Q: What does DFT-PBE give for a neutral Mo vacancy (6-fold site) in Mo3B2 (P4/mbm) (30-atom cell)?
A: The DOS within ~0.4 eV of EF is 0.515 states/eV per atom.

Q: What does optB86b-vdW give for a sheet of 3R-MoSSe (R3m) (1 layer) (remark: doubtful)?
A: The EA is 4.48 eV.

Q: What does DFT-PBEsol give for the (10-10) surface of aluminum nitride AlN (10.8 Å thick layer)?
A: The valence band maximum below the vacuum level is 5.79 eV.
When AlN (P63mc) is measured, the ionisation energy is 9.5 eV (air-exposed epitaxial film, unchanged after sputter and anneal, synchrotron ARUPS).

Task: estimate the rSCAN result for Se on the P site in Cl1 Ge2 P1 Zr2 (P4mm, #99) (substituted fraction x = 1/4) (remark: doubtful).
Answer: DOS within ~0.4 eV of EF 0.249 states/eV per atom

Task: estimate the DFT-PBEsol result for Sb substituting for Ti in KLaTi2O6 (P4/mmm) (12.5% Sb) (remark: doubtful).
Answer: total magnetic moment per cell 0.450 μB and max. atomic spin moment ms 0.091 μB

Task: estimate the DFT-PBEsol result for a (11-20)-oriented alpha-Mg3Bi2 surface (P-3m1, #164) (4.7 Å thick layer).
Answer: calculated lowest direct band-gap energy E_dir 0.945 eV

Q: What does DFT-PBE give for a (001)-oriented clinoenstatite-type MgGeO3 surface (7.7 Å thick layer)?
A: The EA is 4.66 eV.

Q: What does PBE0@PBE give for a freestanding sheet of β-PbO (Pbcm, #57) (3 ML)?
A: The valence band maximum below the vacuum level is 5.93 eV.

Task: estimate the vdW-DF-cx result for a (0001)-oriented CrSi2-type TaGe2 surface (6.8 Å thick layer) (remark: doubtful: it includes the strain energy of another functional's geometry).
Answer: surface energy γ 2.15 J/m²

Q: What does DFT-PBEsol give for the silver sulfide Ag2S (P43212, #96)?
A: The DOS within ~0.4 eV of EF is 0.168 states/eV per atom.

Task: estimate the DFT-PBE result for the (110) surface of InBi (F-43m) (19.3 Å film).
Answer: workfunction 4.14 eV

Task: estimate the DFT (r2SCAN) result for Al2 As1 Ga2 Sb3 (Pm, #6).
Answer: formation energy -0.29 eV atom⁻¹

Q: What does DFT (r2SCAN) give for CaCu5-type YNi5?
A: The DOS within ~0.4 eV of EF is 0.856 states/eV per atom, the near-EF spin polarization is -48.95 % and the max. atomic spin moment ms is 0.445 μB.

Q: What does PBE+D3(BJ) give for a sheet of TiS2 (P63/mmc) (1 layer)?
A: The EA is 6.02 eV.

Q: What does LDA+U give for N4 O2 Si2 Ti1 Zr1 (P1, #1) (remark: doubtful: it includes the strain energy of another functional's geometry)?
A: The mixing enthalpy with respect to Cc TiSiN2O and Cc ZrSiN2O is 7.316 meV atom⁻¹.

Task: estimate the DFT (r2SCAN) result for a (110) thin film of Ti-Fe compound TiFe (film thickness ~8 Å).
Answer: workfunction 4.61 eV